| crystal | case | functional | remark | ¹⁴N isotropic hyperfine coupling constant [MHz] | dipolar hyperfine coupling T of ¹⁴N (A∥ = A_iso + 2T) [MHz] |
|---|---|---|---|---|---|
| β-Si3N4 | P_Si–O_i, charge 0, spin 1/2, about Cs symmetry, nucleus: N with 3 Si at 1.73 Å, 2.8 Å from the atom with the most spin, mean of 2 alike | r²SCAN on HSE06 geometries | in a test radical the isotropic part was over 25% off the all-electron value | 1.60 | 1.22 |